First-principles data

Li₂Mo₃S₄ [P1, no. 1] (light: 405, lifetime: 1, gap: G0W0, bands: semilocal) was studied in a photovoltaic cell's simulation (drift-diffusion, with G0W0's gap and AMSET on r2SCAN's bands), where its power conversion efficiency under 405 nm laser illumination equals 42.2 %, its open-circuit voltage (VOC) at a laser wavelength of 405 nm equals 1.48 V, its Isc per watt of incident laser power at 405 nm equals 327 mA/W and its fill factor under 405 nm laser illumination equals 87 %.
ZnMnTi₂O₆ [R3, no. 146] was studied in r2SCAN+U, where its V/N equals 11 Å³ per atom.
Cd₂OS [I4̄2d, no. 122] was studied in hybrid DFT (HSE06), where its V/N equals 20 Å³ per atom.
Within DFT (r2SCAN), Zr₂Ni₁₇ [P6₃/mmc, no. 194] is found to have a largest local moment of 0.59 Bohr magnetons, a saturation magnetisation μ_0M_s of 0.39 T, an absolute DOS spin polarization at EF of 63 % and an energy change from FM to the most stable non-FM ordering of 12 meV per magnetic atom.